At the one-shot HSE06 on r²SCAN+rVV10 orbitals and geometries level, a substrate-free Hf0.5Zr0.5O2 film 5 cation layers thick, cut parallel to the (111) plane of the monoclinic P21/c crystal (Hf and Zr in alternate planes, with 1 × (O added as a peroxide) on each face per 49 Å² cell) (remark: not checked against measurements; the k-mesh can miss a band edge) shows an electron affinity (E_vac − bulk EC), higher-E_vac face of 2.85 eV and an electron affinity χ of the lower-E_vac face, referenced to the bulk conduction band minimum of 2.76 eV. According to ωB97X-D3(BJ), gaseous c-C5HF7⁻ (doublet, anion of: 1,3,3,4,4,5,5-heptafluorocyclopentene) has an energy of zero-point vibrations of 1.574 eV. At the r²SCAN+rVV10 level, the reaction Si-F + HBr → Si-Br + HF of one molecule with one Si-F bond in Si36F8O68 model of FSG (SiOF) containing 7 atom % F (at one 1.58 Å bond picked for a low transition state, with the attacked Si bonded to 1 F and 3 O, and the leaving F to 1 Si) (remark: this method missed its lab check on reaction energies; the glass is a bond-switching model) shows an overall reaction energy from the separated molecule and glass to the reacted glass and gaseous by-product (negative if exothermic) of 0.52 eV. According to r²SCAN+rVV10, the band of the bend of OH bonded to Si (mixed with the Si-O stretch of OH bonded to Si; motion of the slab's own bonds; 2 modes per cell) at the reacting site after the step O-Hf(C5H5)(NMe2)2* → O-HfH(C5H5)(NMe2)* + MeN=CH2 (earlier: HfCp(NMe2)3 binds at O-H and loses NMe2 as HNMe2) on α-cristobalite SiO2(101) with 4.9 single silanols per nm² (1.6 nm² cell) (remark: not checked against measurements; the product may have lower forms) has an IR intensity per cell with the field normal to the surface of 6.6 km/mol. At the r2SCAN level, InP [#216] (remark: on a k-mesh that may miss the band edges) shows a computed energy gap of 1.02 eV. Experimentally, it has a band gap of 1.41 eV. At the PBE0-D3(BJ)/SMD//B3LYP-D4 with 12 explicit outer waters level, the dissociation of aqueous [Au(OH)3(H2O)] into H⁺ and [Au(OH)4]⁻ (remark: the same calculation in ωB97M-V/SMD missed its lab check; the method's mean absolute error on like measurements is 2.2 log units) shows a −log₁₀ Ka (T = 25 °C) of 3.5. At the r²SCAN on r²SCAN+rVV10 geometries level, a surface N atom (bonded to 2 H, and to S of the adsorbate; 1.5 Å above the adsorbate-free surface's top heavy atom) beside reacted atomic S (turned into H2NS (with NH2 from the slab, on Si)) on β-Si3N4(0001) termination carrying 6.0 NH2 + 6.0 NH per nm² (coverage 0.67 per nm²) (remark: other products may be lower) shows a N Bader charge (ground state) of -1.17 e and a Bader charge on N in the core-hole state, including the charge of the hole of -1.15 e. At the harmonic transition-state theory on r²SCAN+rVV10//rev-vdW-DF2 level, breakdown of CH2C already adsorbed on ruthenium (10-11) into CH2* and adsorbed C (remark: the same calculation in rev-vdW-DF2 missed its lab check on barriers) shows a log10 k_fwd (s⁻¹) at 200 °C of 2.2, a log10 k_fwd (s⁻¹) at 300 °C of 4.2, a log10 k_fwd (s⁻¹) at 400 °C of 5.6 and a log10 of the site-normalized backward rate constant in s⁻¹ at unit coverages, 300 °C of -1.8. According to PBEsol on r²SCAN+rVV10 geometries, bulk polar orthorhombic (Pca21) HfO2 (remark: not checked against measurements) has a ΔE_tot w.r.t. the bulk P21/c phase of 60.0 meV per cation. At the r2SCAN level, a Hf atom (bonded to 5 O at 1.98 to 2.40 Å; 2.5 Å into the monoclinic HfO2(010) from the electrode's outer plane) in a stack of monoclinic HfO2(010) between Mo(110) electrodes (remark: one small model of the interface) shows a Hf Bader charge (ground state) of 2.41 e and an electron gain Δn at the core-hole site (bands within ~1 eV of EF) of 0.44. At the r²SCAN+rVV10//rev-vdW-DF2 level, Ir(CH2CHCH2)2* dissociation to Ir(CH2CHCH2)(CH2CCH2)* + H* at the (111) surface of iridium (remark: this method puts whole depositions too far uphill) shows a surface reaction energy ΔE, each adsorbate in its own cell of -0.35 eV. According to r²SCAN-D4//ωB97X-D3(BJ), gaseous FeCl(CO)4 (name: tetracarbonylchloroiron) (remark: not checked against measurements) has a vertical ionization energy of 8.49 eV.